{"formula": "reaction Ir(EtCp)(cod)* → Ir(cod)* + (EtCp)* on Ir(211)", "case": "cod: 1,5-cyclooctadiene", "xc": "rev-vdW-DF2", "remark": "this method missed its lab check; an adsorbate's ring lies on the surface, and has nearly left its metal", "activation energy from the adsorbed reactant [eV]": 0.54}
{"formula": "Rh(hfac)(CO)2* → Rh(CF3C(O)CC(CF3)O)(CO)2* + H* on Rh(111) with 10.2 Si atoms nm⁻² preadsorbed", "case": "1.57 nm² cell, hfac: hexafluoroacetylacetonate", "xc": "r²SCAN+rVV10//rev-vdW-DF2", "remark": "the same calculation in rev-vdW-DF2 missed its lab check on clean surfaces' barriers; the surface itself rearranges; the barrier may be too high, as the path starts above the reactants' lowest state; the slab's lower magnetic state isn't used", "activation energy from the adsorbed reactant [eV]": 0.75}
{"formula": "reaction Ru(PhEt)(chd)* → Ru(PhEt)* + chd* on Ru(10-15) precovered with 1.2 PhEt per nm²", "case": "1.69 nm² cell, PhEt: ethylbenzene, chd: 1,3-cyclohexadiene", "xc": "r²SCAN+rVV10//rev-vdW-DF2", "remark": "the same calculation in rev-vdW-DF2 missed its lab check on clean surfaces' barriers; an adsorbate's ring lies on the surface, and has nearly left its metal; close to its periodic image, so may depend on the cell's size", "activation energy from the adsorbed reactant [eV]": 0.47}
{"formula": "reaction Si2Cl6* → 2 SiCl3* on Si-terminated CoSi2(111) precovered with 1.3 iPr-amd per nm²", "case": "1.49 nm² cell, iPr-amd: N,N'-diisopropylacetamidinate", "xc": "r²SCAN+rVV10//rev-vdW-DF2", "remark": "the same calculation in rev-vdW-DF2 missed its lab check on clean surfaces' barriers; only an estimate, as no saddle converged", "activation energy from the adsorbed reactant [eV]": 2.21, "energy of the activated complex relative to the reactant in the gas phase [eV]": 1.66}
{"formula": "cleavage of AlH3I* into AlH3* and I* on the Al/Cu-terminated (101) surface of θ-phase CuAl2", "xc": "RPBE//rev-vdW-DF2", "activation energy from the adsorbed reactant [eV]": 0.19}
{"formula": "SiHCl3* → SiCl3* + H* on a NiSi(111) slab (Ni/Si-terminated) with a preadsorbed EtCp coverage of 1.9 nm⁻²", "case": "supercell area of 1.54 nm²", "xc": "rev-vdW-DF2", "remark": "this method missed its lab check on clean surfaces' barriers; the saddle is mainly another motion than the bond's breaking", "activation energy from the adsorbed reactant [eV]": 0.30}
{"formula": "Al–N(CH3)2 bond cleavage in Al(N(CH3)2)(CH3)* to Al(CH3)* + N(CH3)2* on the Al-terminated (110) surface of D023-ZrAl3", "xc": "rev-vdW-DF2", "remark": "this method missed its lab check", "activation energy from the adsorbed reactant [eV]": 0.72}
{"formula": "the reaction Ti(CH3)2Cp2* → Ti(CH3)2(Cp)* + (Cp)* on Si-terminated C49-TiSi2(021) (axes a < c < b)", "xc": "RPBE//rev-vdW-DF2", "remark": "the path may rise further; the barrier may be far too high, as the path may not begin at the reactant's lowest pose; only an estimate, as no saddle converged", "activation energy from the adsorbed reactant [eV]": 1.58, "energy of the activated complex relative to the reactant in the gas phase [eV]": 1.58}
{"formula": "HCOOH* dissociation to HCOO* + H* on CO/Mo(321) with 9.0 CO species/nm²", "case": "supercell area of 1.11 nm²", "xc": "r²SCAN+rVV10//rev-vdW-DF2", "remark": "the same calculation in rev-vdW-DF2 missed its lab check on clean surfaces' barriers; the surface itself rearranges; the layer has a lower arrangement that the search missed; the search may have missed a lower arrangement of the layer", "activation energy from the adsorbed reactant [eV]": 0.79}
{"formula": "Al–Cl scission in adsorbed Al(N(CH3)2)3Cl yielding surface-bound Al(N(CH3)2)3 and Cl fragments on Al/Ru-terminated RuAl(110)", "xc": "RPBE//rev-vdW-DF2", "activation energy from the adsorbed reactant [eV]": 0.09}
{"formula": "the reaction Si2H6* → SiH3SiH2* + H* on Si-terminated Mo3Si(110) precovered with 5.9 I per nm²", "case": "1.35 nm² cell", "xc": "RPBE//rev-vdW-DF2", "remark": "it may split as it lands; getting through the layer probably has a higher barrier; the reactant is unbound in this method, so this means little", "activation energy from the adsorbed reactant [eV]": 1.19}
{"formula": "reaction Al(Me-amd)Cl2* → Al(Me-amd)Cl* + Cl* on Al-terminated Ni2Al3(10-11)", "case": "Me-amd: N,N'-dimethylacetamidinate", "xc": "RPBE//rev-vdW-DF2", "remark": "the barrier may be far too high, as the path may not begin at the reactant's lowest pose", "activation energy from the adsorbed reactant [eV]": 0.16, "energy of the activated complex relative to the reactant in the gas phase [eV]": -0.60}
{"formula": "the reaction SiClF3* → SiF3* + Cl* on Si-terminated tetragonal WSi2(112) precovered with 9.6 F per nm²", "case": "1.24 nm² cell", "xc": "RPBE//rev-vdW-DF2", "remark": "the surface itself rearranges; the barrier may be too high, as the path starts above the reactants' lowest state; the layer rearranges into a higher form than its reference, and a lower one may exist; may include a further rebuilding of the surface; the reactant is unbound in this method, so this means little", "activation energy from the adsorbed reactant [eV]": 2.95}
{"formula": "decomposition of SiH2I2* to SiHI2* + H* over silicon-terminated NbSi2(10-12) with preadsorbed iodine (5.2 atoms/nm²)", "case": "supercell area of 1.53 nm²", "xc": "r²SCAN+rVV10//rev-vdW-DF2", "remark": "the same calculation in rev-vdW-DF2 missed its lab check on clean surfaces' barriers; the surface itself rearranges", "activation energy from the adsorbed reactant [eV]": 0.76, "reverse activation barrier from the separately adsorbed products [eV]": 0.93}
{"formula": "reaction Ni(CH2CHCH2)(Cp)* → Ni(CH2CHCH)(Cp)* + H* on Al/Ni-terminated NiAl(110) precovered with 5.3 CH3 per nm²", "case": "supercell area of 0.94 nm²", "xc": "rev-vdW-DF2", "remark": "this method missed its lab check on clean surfaces' barriers", "activation energy from the adsorbed reactant [eV]": 1.14, "energy of the activated complex relative to the reactant in the gas phase [eV]": 0.48, "ΔΔE_TS (covered − clean, each vs. gas phase) [eV]": 0.11}
{"formula": "Si3H8* → SiH3SiH2SiH2* + H* on Co/Si-terminated CoSi(100) with 3.2 Me-amd per nm²", "case": "1.56 nm² cell, Me-amd: N,N'-dimethylacetamidinate", "xc": "RPBE//rev-vdW-DF2", "remark": "it may split as it lands; the layer has a lower arrangement that the search missed; the reactant is unbound in this method, so this means little", "activation energy from the adsorbed reactant [eV]": 0.55}
{"formula": "CH3Cl* → CH3* + Cl* on Hf/N-terminated HfN(100)", "xc": "rev-vdW-DF2", "remark": "this method missed its lab check", "activation energy from the adsorbed reactant [eV]": 0.12, "energy of the activated complex relative to the reactant in the gas phase [eV]": -0.46}
{"formula": "the reaction CH3NCCH2* → CH2CNCH2* + H* on Al/Cu-terminated η2-CuAl(001) (axes b < c < a)", "xc": "r²SCAN+rVV10//rev-vdW-DF2", "remark": "the same calculation in rev-vdW-DF2 missed its lab check; the barrier may be too low, as DFT didn't follow the whole path", "activation energy from the adsorbed reactant [eV]": 1.61, "energy of the activated complex relative to the reactant in the gas phase [eV]": -1.27}
{"formula": "reaction MoH2Cp2* → MoHCp2* + H* on Si-terminated tetragonal MoSi2(112) precovered with 4.8 CH3 per nm²", "case": "supercell area of 1.65 nm²", "xc": "optB88-vdW//rev-vdW-DF2", "remark": "the same calculation in rev-vdW-DF2 missed its lab check on clean surfaces' barriers; the surface itself rearranges; the layer rearranges into a higher form than its reference, and a lower one may exist", "activation energy from the adsorbed reactant [eV]": 0.99, "energy of the activated complex relative to the reactant in the gas phase [eV]": 0.37}